Computed values

| Crystal | System | Functional | Remark | log10 of the pseudo-first-order rate constant (s⁻¹) for reaction of a free site with the gas at 1 Torr and 100 °C | log10 of the pseudo-first-order rate constant (s⁻¹) for reaction of a free site with the gas at 1 Torr and 200 °C | log10 of the pseudo-first-order rate constant (s⁻¹) for reaction of a free site with the gas at 1 Torr and 300 °C | log10 of the pseudo-first-order rate constant (s⁻¹) for reaction of a free site with the gas at 1 Torr and 400 °C | Base-10 log of the elementary-step rate constant, in s⁻¹, from the adsorbed initial state at 100 °C | Base-10 log of the elementary-step rate constant, in s⁻¹, from the adsorbed initial state at 200 °C |
|---|---|---|---|---|---|---|---|---|---|
| α-cristobalite SiO2(101) with a single-silanol surface concentration of 4.9 × 10¹⁴ cm⁻² | reaction B-O-H* + GaMe3 → B-O-GaMe2* + CH4 (next cycle's ligand exchange; following O-H* + BCl3 → O-BCl2* + HCl and then O-BCl2* + H2O → O-BCl(OH)* + HCl and then O-BCl(OH)* + H2O → O-B(OH)2* + HCl; the grafted B is bonded to one O of the surface), 1.63 nm² cell | transition-state theory on HSE06-D3(BJ)//r2SCAN+rVV10 with a ωB97M-V cluster correction | r2SCAN+rVV10 missed its lab check on barriers | -3.5 | -2.8 | -2.3 | -1.9 | -1.3 | 1.7 |